First-principles data

Q: What does r2SCAN ΔSCF on r2SCAN+rVV10 geometries give for a surface N atom (bonded to 3 Si, and to C of the adsorbate; 1.4 Å below the adsorbate-free surface's top heavy atom) beside intact adsorbed MeCHO on amorphous Si3N4 (NH2: 4.3 nm⁻², NH: 4.3 nm⁻²) (surface coverage 0.86 nm⁻²) (remark: its lab check passed, but had no case like this; one small patch, and a learned potential made the glass; the surface is metastable, as it has a lower form; at best metastable, as a reacted form is lower)?
A: The core-level N 1s binding energy (from the vacuum level of the adsorbate-free surface, calibrated to one measured line) is 402.62 eV, the core-level N 1s binding-energy shift (relative to the substrate's own line) is 1.60 eV, the initial-state part of the N 1s shift (relative to the substrate's own line) is 1.75 eV and the final-state (screening) part of the N 1s shift (relative to the substrate's own line) is -0.15 eV.